DFT results

## GaF3(01-12) with a single extra GaF3 formula unit, ligand transfer F* + SiCl2(CH3)2 → Cl* + SiFCl(CH3)2, which hands Cl to the added Ga atom (originally bonded to 6 F), 2.01 nm² surface cell
HSE06-D3(BJ)//r²SCAN+rVV10 results
remark: not checked against measurements
ΔE_ads before reaction (negative if bound): -0.94 eV
reaction energy before product desorption, relative to the separated reactants: -0.36 eV
energy change of reaction at infinite separation of reactants and products, using the lowest-energy form of the surface found: -0.79 eV

## a-GaZnO (Ga:Zn = 1:5), Zn atom (bonded to 4 O; 2.78 Å from the defect) at interstitial H (charge -1; as a hydroxyl; nearest metals Ga at 2.4 Å, Zn at 2.6 Å, Zn at 2.7 Å, Zn at 2.8 Å and Zn at 2.8 Å)
LAK on r²SCAN geometries results
remark: such values missed their lab check; a learned potential made the glass; metals trap two of the electrons, and in HSE06 such forms are almost never as stable as charge +1; includes a lasting rearrangement of the glass
electric quadrupole interaction constant C_Q(⁶⁷Zn): 28.0 MHz

## rutile cell of 16 TiO2 formula units with substitution of 1 Sb for Ti and 1 N for O, lowest-energy arrangement found, fully relaxed cell, space group Fmm2, ideal rutile cell axes a ≤ b, monodomain at 0 K, strain held fixed
r²SCAN+rVV10 with PBEsol's Born charges and ε∞ results
remark: this method missed its lab check; a very soft mode makes the permittivity uncertain along one axis; functionals disagree on whether it's polar; the cell is polar, so this may be a frozen ferroelectric's response; undoped rutile TiO2 comes out much too soft
average total (electronic + ionic) dielectric constant: 462
a-axis static dielectric constant: 205
static dielectric tensor component εbb: 205
static dielectric constant along c: 980

## a-InGaZnO (In:Ga:Zn = 1:2:1), O atom (bonded to 1 In, 1 Ga and 1 Zn; 3.37 Å from the defect) at an O vacancy holding one H (charge -1; as H on metal; the missing O was bonded to 1 In and 2 Zn; nearest metals Zn at 1.7 Å, Zn at 1.9 Å, In at 2.3 Å, Ga at 3.3 Å and Ga at 3.7 Å)
LAK on r²SCAN geometries results
remark: such values missed their lab check; a learned potential made the glass; metals trap two of the electrons, and in HSE06 such forms are almost never as stable as charge +1
¹⁷O quadrupolar coupling constant C_Q: 4.14 MHz

## a-InGaO (In:Ga = 3:1), O atom (bonded to 3 In at 2.09 to 2.12 Å), quenched structure 7, no defects
HSE06 on r²SCAN geometries results
remark: such values missed their lab check; a learned potential made the glass
¹⁷O quadrupolar coupling constant C_Q: 3.33 MHz

## Al atom dissolved interstitially in amorphous La2Hf2O7, ground-state site in each structural model, averaged over models
PBEsol on r²SCAN geometries results
remark: not checked against measurements; a learned potential made the glass; charge or spin leaves the guest in some cells; a charge between them is left out, as it didn't stay on the guest
transition level (3+/+) above Ev: 3.10 eV

## amorphous In-Ga-Zn oxide (In:Ga:Zn = 3:1:2), O atom (bonded to 1 In and 2 Zn; 1.46 Å from the defect) at interstitial H (charge -1; as a hydroxyl; nearest metals Ga at 2.3 Å, Zn at 2.5 Å, In at 2.6 Å, In at 2.8 Å and Zn at 2.8 Å)
r2SCAN results
remark: not checked against measurements; a learned potential made the glass; it may ionize in a larger cell; metals trap two of the electrons, and in HSE06 such forms are almost never as stable as charge +1; without the cell's charged background, about 0.2 eV higher per unit of positive charge; with the core hole its sign may differ
initial-state O 1s core-level binding energy shift relative to the O average in the defect-free film: 0.17 eV
change in the atom's initial-state O 1s binding energy on introducing the defect: 0.48 eV

## (Mg, Zr) co-doped layered hexagonal AlN with 16.7% Mg and 16.7% Zr on the cation sites, layers held flat, epitaxial constraint: wurtzite-phase (0001), biaxial strain +1%, single quasirandom configuration, Al32Mg8Zr8N48
r²SCAN+rVV10 results
effective coordination number of N: 3.7
mean bond distance of N to its bonded neighbours: 1.920 Å

## CoSi2 (fluorite, C1), Σ11 (113)[1-10] symmetric tilt GB, Mo on Co site, area per solute atom of 0.94 nm²
PBEsol results
remark: not checked against measurements
segregation energy from its most stable form, off the lattice sites beside an empty Co site, in bulk CoSi2 (negative if bound) (most stable site): -1.57 eV

## exchange reaction WH(O)2Cl(g) + SiH4(g) → WH2(O)2(g) + SiH3Cl(g)
ωB97M-V//ωB97X-D3(BJ) results
remark: not checked against measurements
ΔH‡(298 K) relative to separated reactants on the singlet surface: 96.9 kJ/mol

## Mg on Ga's site with added H near the interface of Si3N4 on the polar faces of GaN, 3.2 Å into the GaN from interface 1, the Ga face, (0001), of GaN against Si3N4
HSE06 results
remark: one site in one model; shallow levels aren't counted; its depth differs with its charge
q (E_VBM ≤ EF ≤ E_CBM, GaN): 0.00 e

## a-GaZnO (Ga:Zn = 2:1), O atom (bonded to 3 Ga; 3.88 Å from the defect) at interstitial H (charge +1; as a hydroxyl; nearest metals Zn at 2.4 Å, Ga at 2.5 Å, Ga at 2.8 Å, Ga at 2.8 Å and Ga at 2.9 Å)
HSE06 on r²SCAN geometries results
remark: such values missed their lab check; a learned potential made the glass; includes a lasting rearrangement of the glass
¹⁷O quadrupolar coupling constant C_Q: 4.53 MHz

## one additional B atom incorporated in an amorphous Ti42Si8N50 matrix, in one cell, at the highest saddle of the easiest endless path, with nearby atoms N 1.50, N 1.52, Ti 2.13, Ti 2.13, Ti 2.27, Ti 2.34, Ti 2.47, Ti 2.65 Å away, without zero-point energy
r2SCAN results
remark: not checked against measurements; a most stable site has a host atom moved to another place, and a lower one may have been missed; for H in metallic glasses such barriers are mostly above the measured ones; a learned potential made the glass
activation energy for diffusion: 3.23 eV

## beta-Ga2O3 [C2/m], oxygen interstitial, net spin moment: 1 μB for charge +1, 0 μB for charge 0
r2SCAN results
ΔQ (+1/0): 3.06 amu^½ Å
ΔR_max between charge states +1 and 0: 0.34 Å

## clean m-ZrO2(-111), C atom (bonded to 3 H and C) of intact adsorbed BuSH, areal coverage of 0.75 per square nanometer
PBEsol ΔSCF on r²SCAN+rVV10 geometries results
remark: not checked against measurements; at best metastable, as a reacted form is lower
core-level C 1s binding-energy shift (relative to C bonded to 3 H and C in gaseous BuSH): -0.97 eV

## a parallel bilayer of MoSi2N4 in AbBcBbA BcCaCcB stacking, under a vertical pressure of 8 GPa, sites lettered from the bottom, anions in capitals
rev-vdW-DF2 with spin-orbit coupling results
remark: not checked against measurements
V_top − V_bottom (mean electrostatic potential at each layer's atoms): 349.2 mV

## amorphous In-Ga-Zn oxide (In:Ga:Zn = 2:3:1), O atom (neighbours Ga at 1.83 Å (which has 4 O), Zn at 1.89 Å (5 O), In at 2.16 Å (5 O); 2.97 Å from the defect) at an O vacancy (charge 0; the missing O was bonded to 2 In and 1 Ga; nearest metals Ga at 1.5 Å, In at 2.4 Å, In at 2.5 Å, Zn at 2.9 Å and Ga at 2.9 Å), 1 eV broadening, energy scale calibrated to ZnO's measured peak
r²SCAN with half a core hole results
remark: not checked against measurements; a learned potential made the glass
O K-edge absorption intensity at the top of peak 1 of 3 (as a cross section): 1.11 Mb
oxygen K-edge photoabsorption cross section at peak 2 of 3: 0.98 Mb
O K-edge XAS peak height (absolute cross section, 3rd of 3 peaks): 0.75 Mb

## (111)A-oriented InP with a clean 2×2 surface, reaction InCl(g) → InCl* (adsorption of a growth species), 1.80 nm² surface cell
r²SCAN+rVV10 results
remark: not checked against measurements
energy of the adsorbed system relative to the separated surface and adsorbate: -1.13 eV

## Y atom dissolved interstitially in amorphous Si2N2O, q = +1, mean over supercells
PBEsol on r²SCAN geometries results
remark: not checked against measurements; a learned potential made the glass; the guest binds to a flaw of the glass in some cells; a lower path may be missing; the glass settles at the lowest site, which raises the barrier
migration barrier over 10 Å from the lowest-energy site: 4.61 eV

## amorphous In-Ga-Zn oxide (In:Ga:Zn = 2:1:1), O atom (of those within 4 Å) whose 1s level changes most at an O vacancy holding one H (charge +1)
r²SCAN ΔSCF results
remark: not checked against measurements; a learned potential made the glass; without the cell's charged background, about 0.2 eV higher per unit of positive charge; some sites include a lasting rearrangement of the glass
avg. ΔBE(O 1s) (24 sites, vs. mean O BE of the defect-free film): 0.26 eV
O 1s binding energy minus its mean over O atoms in the defect-free film, lowest of 24 sites: -0.53 eV
O 1s BE shift vs. the defect-free film's O mean (highest of 24 sites): 0.87 eV
O 1s XPS binding energy shift from the oxygen average of the defect-free film, mean of the 5 sites coordinated to 3 In and 1 Ga: 0.47 eV

## a-InGaO (In:Ga = 1:1), O atom (bonded to 3 Ga; 3.08 Å from the defect) at interstitial H (charge -1; as H on metal; nearest metals In at 1.8 Å, In at 2.1 Å, In at 3.1 Å, Ga at 3.3 Å and Ga at 3.3 Å)
HSE06 on r²SCAN geometries results
remark: such values missed their lab check; a learned potential made the glass; usually not the lowest form at this charge; includes a lasting rearrangement of the glass
¹⁷O quadrupolar coupling constant C_Q: 5.63 MHz

## RhAl [Pm-3m], Ar trapped at a vacancy of Al
r²SCAN+rVV10 on rescaled r²SCAN geometries results
remark: not checked against measurements; the small cell strains the interstitial, raising its energy
common logarithm of the vacancy content per matrix atom that puts half of the Ar in Ar–vacancy complexes at 100 °C: -96.9
common logarithm of the vacancy content per matrix atom that puts half of the Ar in Ar–vacancy complexes at 400 °C: -53.5
common logarithm of the vacancy content per matrix atom that puts half of the Ar in Ar–vacancy complexes at 800 °C: -33.4

## bare ZrN(100), etch step *Zr + *NH2 + HBr(g) → *Zr-Br + NH3(g) (HBr turning NH2 into NH3; once the site has reacted with 2 HBr), 1.36 nm² cell
r²SCAN+rVV10 results
remark: other bonds change too
length of the Zr–Br bond formed in the reaction, in the product geometry: 3.02 Å

## TiO2 (anatase, 12 f.u.) with Ti partially replaced by 4 Zn and 8 Sb, stress-free monoclinic cell (Cm), most stable ordering examined, axes of the anatase prototype with a ≤ b, constant-strain values for one domain at 0 K
r²SCAN+rVV10 with PBEsol's Born charges and ε∞ results
remark: this method missed its lab check
dielectric constant along b between fields of ±1 MV/cm: 11.2
electric-field-induced polarisation in the b direction under 1 MV/cm: 0.90 μC cm⁻²
stored energy density U under an electric field of 1 MV/cm along b: 0.45 J/cm³